Simulation summary

[PBEsol] Ga3AlAs2Sb2 (space group C2, monoclinic), neutral vacancy on the gallium sublattice (V_Ga) (site 2 of 2), calculated in a cell of 32 atoms: calculated maximum bandgap in the neighbourhood of the Fermi energy = 0.349 eV, calculated ε(lowest unoccupied) − ε(highest occupied) = 0.000 eV